Q: What does r2SCAN+rVV10 give for GaAl<sub>4</sub>Sb<sub>5</sub> (Imm2, orthorhombic) (temperature: 600)?
A: The maximum directional lattice thermal conductivity at 600 K from the Boltzmann transport equation with r2SCAN is 17.08 W m-1 K-1, the lattice contribution to the thermal conductivity at 600 K (directional average, single isotope per element, r2SCAN + BTE) is 15.52 W m-1 K-1, the τ<sub>4ph</sub>⁻¹/τ<sub>tot</sub>⁻¹ for heat-carrying modes (r2SCAN-BTE, T = 600 K) is 27.8 %, the Λ<sub>50</sub> at 600 K (phonon BTE, r2SCAN) is 325.3 nm, the κ<sub>ph</sub>,a (600 K, r2SCAN BTE) is 17.08 W m-1 K-1 and the phonon thermal conductivity along b at 600 K from r²SCAN Boltzmann transport calculations is 13.74 W m-1 K-1.

Q: What does r2SCAN meta-GGA give for Ca2Zr3O8 (C2/m)?
A: The maximum directional lattice thermal conductivity at 600 K from the Boltzmann transport equation with r2SCAN is 3.78 W m-1 K-1.

Q: What does r2SCAN meta-GGA give for ZrGeO<sub>4</sub> (zirconium germanate) (I4<sub>1</sub>/a, tetragonal) (temperature: 600)?
A: The maximum directional lattice thermal conductivity at 600 K from the Boltzmann transport equation with r2SCAN is 7.57 W m-1 K-1, the lattice contribution to the thermal conductivity at 600 K (directional average, single isotope per element, r2SCAN + BTE) is 6.78 W m-1 K-1, the τ<sub>4ph</sub>⁻¹/τ<sub>tot</sub>⁻¹ for heat-carrying modes (r2SCAN-BTE, T = 600 K) is 4.3 %, the Λ<sub>50</sub> at 600 K (phonon BTE, r2SCAN) is 14.2 nm, the κ<sub>ph</sub>,a (600 K, r2SCAN BTE) is 7.57 W m-1 K-1 and the phonon thermal conductivity along b at 600 K from r²SCAN Boltzmann transport calculations is 7.57 W m-1 K-1.

Task: estimate the r2SCAN meta-GGA result for CaAl<sub>2</sub>O<sub>4</sub> (monocalcium aluminate) (P2<sub>1</sub>/m, monoclinic).
Answer: maximum directional lattice thermal conductivity at 600 K from the Boltzmann transport equation with r2SCAN 10.79 W m-1 K-1

Q: What does r2SCAN meta-GGA give for CaY<sub>2</sub>O<sub>4</sub> (Fd-3m, cubic)?
A: The maximum directional lattice thermal conductivity at 600 K from the Boltzmann transport equation with r2SCAN is 7.68 W m-1 K-1.

Q: What does r2SCAN+rVV10 give for defect chalcopyrite zinc gallium telluride (temperature: 600)?
A: The maximum directional lattice thermal conductivity at 600 K from the Boltzmann transport equation with r2SCAN is 2.81 W m-1 K-1, the lattice contribution to the thermal conductivity at 600 K (directional average, single isotope per element, r2SCAN + BTE) is 2.66 W m-1 K-1, the τ<sub>4ph</sub>⁻¹/τ<sub>tot</sub>⁻¹ for heat-carrying modes (r2SCAN-BTE, T = 600 K) is 14.5 %, the Λ<sub>50</sub> at 600 K (phonon BTE, r2SCAN) is 43.0 nm, the κ<sub>ph</sub>,a (600 K, r2SCAN BTE) is 2.55 W m-1 K-1 and the phonon thermal conductivity along b at 600 K from r²SCAN Boltzmann transport calculations is 2.55 W m-1 K-1.